Simulation summary

[r2SCAN] Ca₃HfRh₈ [No. 156]: cell volume per atom = 17 Å3/atom